{"formula": "Ga3Mg5Rb2", "sg": "I4/mmm", "xc": "r2SCAN, from the optical spectrum", "intraband plasma frequency [eV]": 3.82}
{"formula": "Al6Fe5Mn", "sg": "P4/mmm", "xc": "r2SCAN meta-GGA", "maximum local magnetic moment [Bohr magnetons]": 2.96, "magnetization [T]": 0.04, "magnitude of the spin polarisation of the Fermi-level density of states [%]": 9, "energy by which FM order is favored over the best competing order [meV per magnetic atom]": -89}